Computed values

orthorhombic Cd2TlRbK2Si2S8 in P222, orthorhombic by SevenNet-l3i5+D3(BJ) (machine-learned potential) (remark: doubtful: the cell and its end members may not have kept one structure) => energy of mixing from KTlCdSiS4 and KRbCdSiS4 in the I222 structure 0.405 meV/atom